Calculated properties

crystal & symmetry & system & method & computed VBM–CBM gap [eV] \\
\hline
Co$_{2}$WNb$_{2}$Ti & I4mm, No. 107 & +3% equibiaxial strain in (001) & WC & 0.0 \\